Bi₂Ca₂ClO₁₂P₃ (space group Cm) by r2SCAN → theoretical E_gap 4.68 eV